First-principles data

## cubic HfIr₃H (space group Pm-3m), gap: HSE06, wavelength: 365, period: 100, width: 30, height: 150
Meep, on r2SCAN results
wire-grid polarisation extinction ratio for 365 nm light: 50.9 dB
wire-grid transmittance T at λ = 365 nm: 55 %

## orthorhombic Sc₃Hf₆Ir₆PdPt₂Bi₃Sb₆ (space group Imm2)
Meep, on r2SCAN with the gap of HSE06 results
remark: a lower bound
wire-grid polarisation extinction ratio for 365 nm light: 67.6 dB

## hexagonal TiWSi₄ (space group P6₄22)
Meep, on r2SCAN results
wire-grid polarisation extinction ratio for 365 nm light: 55.7 dB
wire-grid transmittance T at λ = 365 nm: 59 %

## tetragonal Hf₂CoRhSb₂ (space group I-42d), gap: G0W0, wavelength: 365, period: 100, width: 30, height: 150
Meep, on r2SCAN with the gap of G0W0@r2SCAN results
wire-grid polarisation extinction ratio for 365 nm light: 50.8 dB
wire-grid transmittance T at λ = 365 nm: 53 %

## W29Si40Bi8As2 (space group P4/mmm), gap: HSE06, wavelength: 365, period: 100, width: 30, height: 150
Meep, on r2SCAN results
wire-grid polarisation extinction ratio for 365 nm light: 34.8 dB
wire-grid transmittance T at λ = 365 nm: 64 %

## monoclinic Pb₄Cu₂Se₅ (space group C2/m)
Meep, on r2SCAN with the gap of HSE06 results
wire-grid polarisation extinction ratio for 365 nm light: 46.7 dB
wire-grid transmittance T at λ = 365 nm: 60 %

## Sc2Ge2Se5 (space group P-3m1)
Meep, on r2SCAN+rVV10 with the gap of HSE06 results
wire-grid polarisation extinction ratio for 365 nm light: 41.4 dB
wire-grid transmittance T at λ = 365 nm: 64 %

## rhombohedral In₃SnO₆ (space group R-3)
Meep, on r2SCAN results
wire-grid polarisation extinction ratio for 365 nm light: 0.3 dB
wire-grid transmittance T at λ = 365 nm: 95 %

## LaRu2Al2B (space group P4/mmm)
Meep, on r2SCAN results
wire-grid polarisation extinction ratio for 365 nm light: 26.7 dB
wire-grid transmittance T at λ = 365 nm: 65 %

## Sb4TeSe5 (space group P21)
Meep, on r2SCAN+rVV10 with the gap of HSE06 results
wire-grid polarisation extinction ratio for 365 nm light: 53.1 dB
wire-grid transmittance T at λ = 365 nm: 59 %

## tetragonal LiBaAs (space group P4/nmm)
Meep, on r2SCAN with the gap of HSE06 results
wire-grid polarisation extinction ratio for 365 nm light: 20.9 dB
wire-grid transmittance T at λ = 365 nm: 69 %

## trigonal AgIr₂Te₄ (space group P-3m1)
Meep, on r2SCAN+rVV10 results
wire-grid polarisation extinction ratio for 365 nm light: 23.0 dB
wire-grid transmittance T at λ = 365 nm: 65 %

## Li4In7AlGe4Sb4 (space group P3m1)
Meep, on r2SCAN+rVV10 with the gap of HSE06 results
wire-grid polarisation extinction ratio for 365 nm light: 42.1 dB
wire-grid transmittance T at λ = 365 nm: 63 %

## orthorhombic ScHf₂Ir₂PtSnBiTe (space group Imm2)
Meep, on r2SCAN with the gap of HSE06 results
remark: a lower bound
wire-grid polarisation extinction ratio for 365 nm light: 67.6 dB

## orthorhombic Hf₂Zr₂Os₂PdPtSb₄ (space group Pmm2)
Meep, on r2SCAN with the gap of HSE06 results
wire-grid polarisation extinction ratio for 365 nm light: 54.0 dB
wire-grid transmittance T at λ = 365 nm: 57 %

## TaIr3H (space group Pm-3m), gap: HSE06, wavelength: 365, period: 100, width: 30, height: 150
Meep, on r2SCAN results
wire-grid polarisation extinction ratio for 365 nm light: 44.8 dB
wire-grid transmittance T at λ = 365 nm: 64 %